crystal & space group & case & functional & result \\
\hline
ZrHf$_{2}$S$_{6}$ & P$\bar{3}$m1, no. 164 & - & r2SCANh & computed widest gap near the Fermi level 1.549 eV; computed gap between filled and empty levels 1.549 eV \\
Ga4AlP5 & Imm2 & (100) surface, 5.8 Å film & r2SCAN+D3(BJ) & surface energy 1.16 J/m² \\